Simulation summary

- WC (P-6m2), WC-type structure, in biaxial tension in (11-20), equal strains in the plane, free along its normal: r²SCAN bond distance r_W–C (bond with the largest elongation, ε_biaxial = 0%) 2.199 Å, bond distance r_W–C (bond with the largest elongation, ε_biaxial = 0.8%) 2.214 Å, bond distance r_W–C (bond with the largest elongation, ε_biaxial = 2%) 2.238 Å, bond distance r_W–C (bond with the largest elongation, ε_biaxial = 4%) 2.283 Å, bond distance r_W–C (bond with the largest elongation, ε_biaxial = 6%) 2.331 Å, bond distance r_W–C (bond with the largest elongation, ε_biaxial = 8%) 2.386 Å